[r2SCAN+rVV10//rev-vdW-DF2] reaction AlH(CH3)2* → AlH(CH3)* + CH3* on Al-terminated θ-CuAl2(001) precovered with 3.8 (Cp) per nm², 1.83 nm² cell (remark: this method puts whole depositions too far uphill; the surface itself rearranges; an adsorbed state may be short-lived; the search may have missed a lower arrangement of the layer): reaction energy with each species adsorbed separately = 0.68 eV
[RPBE//rev-vdW-DF2] reaction Ru(C₂H₅)Cl₃* + H* → RuCl₃* + C₂H₆* on the Al/Ru-terminated RuAl(110) surface (remark: this method puts whole depositions too far uphill): reaction energy with each species adsorbed separately = 0.38 eV
[rev-vdW-DF2] reaction Rh(cyclo[CCH2CH2CHCHCH2CH2CH])(acac)* → Rh(acac)* + cyclo[CCH2CH2CHCHCH2CH2CH]* on Rh(100), acac: acetylacetonate (remark: this method puts whole depositions too far uphill): reaction energy with each species adsorbed separately = 0.29 eV
[optB88-vdW//rev-vdW-DF2] ligand-dissociation step Pt(cyclo[C(CH₂)CHCHCHCH])* ⟶ Pt* + cyclo[C(CH₂)CHCHCHCH]* at the Pt(111) surface (remark: this method puts whole depositions too far uphill; an adsorbate's ring lies on the surface, and has nearly left its metal): reaction energy with each species adsorbed separately = -0.07 eV
[RPBE//r2SCAN+rVV10] otherwise clean AlAs(110), reaction SH* → S* + H* (decomposition of an adsorbed fragment; the group's H moves to a surface As atom that is three or more bonds from its site, and its S atom bonds to a surface Al atom that is two bonds from its site) at two bonded surface atoms (Al-SH and As-H), 1.36 nm² cell (remark: not checked against measurements): reaction energy (to the product, at the best site found) = 0.62 eV
[HSE06-D3(BJ)//r2SCAN+rVV10] pristine NiO(100) surface, etch step COF2(g) → COF (on 1 Ni and 1 O) + F (on 2 Ni), with the surface's Ni-O parted (COF2 breaking its C-F bond), 1.38 nm² cell (remark: not checked against measurements; no Hubbard U): ΔE from the separated reactants to the product = -0.31 eV
[optB88-vdW//rev-vdW-DF2] *NH₃ → *NH₂ + *H on Mo(321) predosed with chlorine to 7.2 atoms nm⁻², 1.11 nm² cell (remark: not checked against measurements): reaction energy with each species adsorbed separately = -0.62 eV
[r2SCAN on r2SCAN+rVV10 geometries] B- and P-doped silica glass with B:P:Si = 3:2:14 (simulated as Si₂₈B₆P₄O₇₅), reaction B-O + H2S → B-SH + H-O of one molecule with one B-O bond, at one 1.37 Å bond picked for a low transition state, with the attacked B bonded to 3 O, and the leaving O to 1 B and 1 Si at an angle of 127° to the bond (remark: the same calculation in r2SCAN+rVV10 missed its lab check on reaction energies; the glass is a bond-switching model): net reaction energy E_rxn (reference: molecule in vacuum and empty glass matrix, negative values favorable) = 0.69 eV
[HSE06-D3(BJ)//r2SCAN+rVV10 with a CCSD(T) cluster correction] (0001) face of β-Si₃N₄ bearing 6.0 NH₂ and 6.0 NH per 100 Å², reaction N-SiH2(NHtBu)* + NH2 → N-SiH(NHtBu)* + NH3 (hydrogen abstraction by a radical; following N-H* + SiH2(NHtBu)2 → N-SiH2(NHtBu)* + tBuNH2; the grafted Si is bonded to one NH of the surface), 1.50 nm² cell (remark: not checked against measurements): overall reaction energy ΔE (isolated reactants → isolated products) = -0.71 eV, net energy change for adsorption plus surface reaction, starting from separated reactants and excluding product desorption = -0.98 eV, gaseous product desorption energy = 0.27 eV
[optB88-vdW//rev-vdW-DF2] the reaction CHNH2* → CHNH* + H* on Si-terminated Mo5Si3(110) (remark: not checked against measurements): reaction energy with each species adsorbed separately = -0.44 eV
[HSE06-D3(BJ)//r2SCAN+rVV10] Ge(111) surface with each topmost Ge atom bonded to one H atom, etch step (*Ge)GeH3 → *GeH + GeH2(g) (GeH2 leaving), 1.25 nm² cell (remark: r2SCAN+rVV10 missed its lab check on desorption): reaction energy E_rxn with the separated products as the final state = 2.47 eV
[rev-vdW-DF2] CH₂NH* → CHNH* + H* on the Al-terminated Ni₂Al₃(101̄1) surface (remark: not checked against measurements): reaction energy with each species adsorbed separately = -0.08 eV
[optB88-vdW//rev-vdW-DF2] CH₂NH(a) → CH₂(a) + NH(a), CoSi₂(110), Co/Si termination (remark: not checked against measurements): reaction energy with each species adsorbed separately = -0.74 eV
[rev-vdW-DF2//r2SCAN+rVV10] amorphous Si2N2O with 1.7 NH2, 3.4 OH and 3.4 NH per nm², etch step (*NH)2(*O)Si(OH) + H2O(g) → (*NH)2Si(OH)2 + *OH (H2O breaking the Si-O back bond), at the Si that starts bonded to O at 1.62, O at 1.66, N at 1.70 and N at 1.73 Å, whose 1.66 Å bond breaks, 1.18 nm² cell (remark: not checked against measurements; its edge-sharing tetrahedra may be unusually reactive; one patch of a glass that a learned potential made; one site of one small amorphous model; the surface is metastable, as it has a lower form): reaction energy ΔE_r (product relative to isolated reactants) = -0.44 eV
[rev-vdW-DF2//r2SCAN+rVV10] hydroxylated bixbyite Y₂O₃(111) (3.1 bridging OH nm⁻²), reaction OH* + CF3COOH → O2CCF3* + H2O (surface group's replacement), 1.94 nm² cell (remark: not checked against measurements): reaction energy ΔE, separated reactants → separated products = -1.07 eV
[RPBE//r2SCAN+rVV10] clean AlSb(110), reaction GaCl3(g) → GaCl2* + Cl* (dissociative adsorption; GaCl2 goes to the Sb atom and Cl to the Al atom) at two bonded surface atoms (bare Al and bare Sb), 1.61 nm² cell (remark: not checked against measurements; other bonds change too): ΔE_rxn from the separated reactants to the product = -1.28 eV